Q: What does r2SCAN+rVV10 give for orthorhombic CaBaTi2O6 (Pmm2, No. 25)?
A: The computed electronic band gap is 2.44 eV.

Task: estimate the LDA result for cubic Sc3LaB (Pm-3m, No. 221).
Answer: wavenumber of the lowest-lying optical phonon at the Brillouin zone centre (negative if imaginary) 41.36 cm⁻¹

Task: estimate the PBEsol result for cubic dinickel orthosilicate (Ni2SiO4) (Fd-3m, No. 227) ((111)-plane biaxial strain: -1.2%).
Answer: magnetization M 0.57 Bohr magnetons per atom

Task: estimate the PBE result for orthorhombic GaAlNP (Pmm2, No. 25) ((010)-plane biaxial strain: -1%).
Answer: unit cell dimension a 3.477 Å, length of lattice vector b 3.593 Å, c 4.901 Å, density 3.844 g cm⁻³, avg. NN distance rNN 2.072 Å and shortest N–X distance (X in the first shell) 1.960 Å